DFT results

Compound; Space group; System; Functional; Result
CdBa2B2O6; -; (100)-oriented slab, thickness ~8 Å, Sr replacing the outermost Ba atoms; EV93; ionization energy 4.2 eV
SnCdCl6; R-3; -; r2SCAN; cell volume per atom 25 Å^3/atom
ScNa2SbTe4; P2/m; Sb-site Sn (Sn(Sb)), on 1 of 4 sublattice sites; HSE06; ΔE_sub 0.0 eV
AlIn2P3; P3m1; P-site Se (Se(P)) (site 2 of 6), doped with 4.17% selenium; r2SCAN; "length of lattice vector a 4.080 Å; c-axis lattice parameter 20.06 Å; mean dopant-site bond length (CN = 4) 2.640 Å; volume change per atom 0.712 %"